Computed values

- NiAl (Pm-3m), in shear on (110) along [1-10], other stresses relaxed: r2SCAN (remark: past the first instability in r2SCAN) min. Ni-Ni distance at max. stress (neighbors defined at zero strain) 2.48 Å, d_max(Ni–Ni) at peak stress over the neighbour pairs of the undeformed lattice 3.97 Å, min. Al-Al distance at max. stress (neighbors defined at zero strain) 2.48 Å, d_max(Al–Al) at peak stress over the neighbour pairs of the undeformed lattice 3.97 Å, shortest Ni–Al bond length at peak stress among bonds present in the unstrained crystal 2.48 Å, largest separation of initially neighbouring nickel and aluminum atoms at the highest stress reached 2.85 Å